diamond cubic Si, Zn_Si-Fe_i complex, charge 0, spin 2, about Cs symmetry, nucleus: Si with 3 Si at 2.35 to 2.39 Å, 1 Zn at 2.47 Å and 1 Fe at 2.56 Å, 2.56 Å from the atom with the most spin, mean of 2 alike; PBEsol on HSE06 geometries; Voronoi spin population of the atom: 0.122 electrons